ωB97X-D3(BJ) run on transition state for the gas-phase protolysis reaction Ta(OH)3Br2 + H2O → Ta(OH)4Br + HBr, step 2 of 2 on the singlet surface finished: H-Br distance (bond that the reaction forms) = 1.62 Å, H-Br Mayer bond order (bond that the reaction forms) = 0.68